Computed values

| compound | symmetry | system | theory | remark | result |
|---|---|---|---|---|---|
| atomic Cl adsorbed on hydroxylated monoclinic ZrO2(-111), with 2.3 terminal OH, 2.3 bridging OH and 2.3 H2O per nm² | - | areal density of adsorbates: 0.75 nm⁻² | r2SCAN+rVV10 | - | surface deformation energy 0.48 eV; interaction energy between the distorted adsorbate and distorted surface -1.89 eV; nonlocal dispersion contribution to the adsorption energy -0.17 eV; change in zero-point energy upon adsorption 0.03 eV; highest harmonic wavenumber of the adsorbate 277 cm-1 |
| amorphous multicomponent oxide with In, Ga and Zn cations in a mole ratio of 1:2:1 | - | O atom (bonded to 1 In and 2 Ga at 1.85 to 2.14 Å), undefected host, quenched structure no. 4 | HSE06 on r2SCAN geometries | such values missed their lab check; a learned potential made the glass | C_Q(¹⁷O) 5.02 MHz |
| a-SiO<sub>2</sub> with an OH site density of 4.1 sites/nm² | - | reaction O-H* + Ru(tmm)(CO)3 → O-Ru(CO)3(tmm·H)* (Ru(tmm)(CO)3 = tricarbonyl(trimethylenemethane)ruthenium) at a full inhibitor layer of (dimethylamino)trimethylsilane (bound by SiMe3(NMe2) + H* → SiC3H9* + C2H7N; 2.8 per nm²), surface cell area 1.45 nm² | optB88-vdW//r2SCAN+rVV10 | not checked against measurements; one patch of a glass that a learned potential made; the slab has a lower form | reaction energy before product desorption, relative to the separated reactants 1.40 eV |
| aqueous cleavage of the Si-O bond of Si(OH)2-O in the ring Si(OH)2O(SiH2O)2 (a cluster model of strained SiO2) by HF with H3O⁺ | - | explicit solvation by 3 extra waters, 1 molar etchant in preassociated form, associative channel | LC-ωPBE-D3(BJ)/SMD//B3LYP-D4 | this method missed its lab check; in ωB97M-V/SMD it lies below a neighboring minimum, so is no barrier from that side | Gibbs energy ΔG of the Si–O bond-breaking transition state TS3 at 25 °C referenced to infinitely separated reactants 48.2 kJ mol⁻¹ |
| tetragonal SrTiO3 | I4/mcm | Al on Ti's site, charge 0, spin 1/2, about C1 symmetry, nucleus: O with 1 Al at 1.90 Å, 1 Ti at 1.96 Å and 4 Sr at 2.75 to 2.78 Å, 2.61 Å from the atom with the most spin | HSE06 | this charge is never the stable one; some of the distortion may be the host's own; the sign means little, as η is near 1 | C<sub>Q</sub>(¹⁷O) 2.09 MHz; asymmetry parameter η 0.98 |
| bare Si(100), with buckled dimers (p(2×2)) | - | C atom (bonded to H, N and C, and to Si of the surface; one of 2 alike) of intact adsorbed pyrrole, coverage 0.85 per nm² | r2SCAN+rVV10 | - | C–H bond length 1.09 angstrom; C–N bond length 1.47 angstrom; d(C–C) 1.56 angstrom; r(C_ads–Si_surf) 2.00 angstrom; height above the topmost non-hydrogen atom of the adsorbate-free surface 1.5 angstrom |
| beta-trisilicon tetranitride | - | defect pair of a H interstitial defect and Mg replacing Si, charge 0, spin 1/2, about Cs symmetry, nucleus: Si with 4 N at 1.73 to 1.74 Å, 3.33 Å from the atom with the most spin, mean of 2 alike | HSE06 | the isotropic part lacks core polarization | ²⁹Si HFC A<sub>xx</sub> (principal value of smallest magnitude) 2.53 MHz; median-magnitude eigenvalue of A(²⁹Si) 4.23 MHz; silicon-29 hyperfine interaction along the principal axis of strongest coupling 4.41 MHz |
| missing O atom with N added, near the boundary of amorphous SiO<sub>2</sub> on amorphous InGaZnO<sub>4</sub> (model 2) | - | a-SiO<sub>2</sub> side of interface 1, d = 1.7 Å | r²SCAN | one site in one model; a nearby site is lower; a lower state of another sort isn't counted; includes a wider rearrangement of the stack; not checked against measurements | E<sub>b</sub>(N) at constant q = +1 (vs. free N atom, E<sub>b</sub> > 0 means bound) 5.04 eV |
| Mn_4 cluster on the clean GaN(10-10) surface | - | unreacted on the surface | HSE06+D3(BJ)//r2SCAN+rVV10 | the same calculation in r2SCAN+rVV10 missed its lab check; a much lower form may have been missed; the flat form isn't level | energy of the heaped or upright form less the flat-lying form 1.32 eV |
| clean Ru(0001) surface after uptake of 5.3 O atoms/nm² | - | removal of one surface atom as RuO3(g), 0.76 nm² supercell | r2SCAN+rVV10 | not checked against measurements; an upper bound | E<sub>removal</sub> (easiest site found, any ligands from the surface) 9.84 eV |
| gas-phase reaction Hf(NEtMe)4 → Hf(NHMe)(NEtMe)3 + C2H4 | - | - | ωB97M-V//PBE0-D3(BJ) | not checked against measurements | 298 K reaction enthalpy 77.0 kJ mol⁻¹; reaction Gibbs energy, Δ<sub>r</sub>G, at T = 298 K and p = 1 bar 27 kJ mol⁻¹; reaction Gibbs energy, Δ<sub>r</sub>G, at T = 500 K and p = 1 bar -9 kJ mol⁻¹; reaction Gibbs energy, Δ<sub>r</sub>G, at T = 700 K and p = 1 bar -45 kJ mol⁻¹ |
| Si(110) surface with all other surface sites capped by H | - | reaction Si2H5* → SiH* + SiH4(g) (elimination from an adsorbed fragment; the group's SiH3 leaves with one of its own H atoms) at two bonded surface atoms (Ge-Si2H5 and Ge-H), 1.25 nm² supercell | ωB97M-V//r2SCAN+rVV10 with a CCSD(T) cluster correction | not checked against measurements | reaction energy including product desorption 2.20 eV |